We ran PBEsol on AlInN2 (space group P3m1, no. 156) ([1-100] axis strained uniaxially by -1.6%) and found that its E_strained − E_unstrained is 2.201 meV atom⁻¹ and its stress along the uniaxial loading direction (positive for tension) is -3.286 GPa. We ran GW (G0W0@HSE06) on H2HgNCl (space group Pmma, no. 51) ([010] axis strained uniaxially by -0.5%) and found that its calculated min. direct gap is 5.252 eV. When Cu2YMg (space group Fm-3m, no. 225) is calculated with revTPSS, the volume per atom is 18 Å³ per atom. Experiment gives In2Te5 (phase not stated) a formation enthalpy of -175.3 kJ/mol, or -0.2596 eV/atom (298.15 K). We ran LDA on In2Te5(I) (remark: doubtful: it includes the strain energy of another functional's geometry) and found that its formation enthalpy is -0.2 eV atom⁻¹.